First-principles data

crystal; space group; system; experiment; theory; remark; result
Al4Se4TeS; Pmm2; +3% biaxial strain in the (100) plane, other dimensions held; -; evGW@r²SCAN; -; calculated band gap 4.09 eV
Ta8Re; No. 139; -; -; PBEsol; -; atomic volume 17.2 Å³/atom
Mg2AlSbN4; No. 31; +1.5% [001] uniaxial strain; -; r2SCAN; -; atomic volume 12.6 Å³/atom
Fe3CoNi4; C2/m; -; -; MACE-MPA-0 (machine-learned potential); -; bulk modulus B0 192 GPa
Ge6Si3C; No. 160; -; -; AM05; -; electronic DOS in a window of about ±0.2 eV centered on the Fermi energy 0.057 states/eV per atom
wakefieldite (yttrium orthovanadate); -; +2% equibiaxial strain in (100); unstrained YVO4 (I41/amd): band gap = 3.8 eV; HSE06; -; calculated band gap 4.50 eV
BaNb2O6; Pmma; -; -; PBEsol; doubtful: the result may have an error that comes from the set-up or the analysis; electron effective mass m* 0.62 m₀
Cd3Hg2Se2Te3; No. 8; -0.8% equibiaxial strain in (001); -; r2SCAN; -; "distance from cadmium to the furthest atom in its first coordination sphere 2.824 Å; strain perpendicular to the (001) plane 0.682 %"